| formula | method | d(Ti–N) at the transition state for the bond being cleaved [Å] | imaginary frequency of the transition state (magnitude, rigid slab) [cm⁻¹] | Bader charge on the adsorbate in the transition state (net) [e] | ΔZPE‡ (forward) [eV] |
|---|---|---|---|---|---|
| elementary step Ti(NH)I3* → TiI3* + NH* on TiN(100) with mixed N/Ti termination | rev-vdW-DF2 | 3.63 | 149 | -1.07 | -0.04 |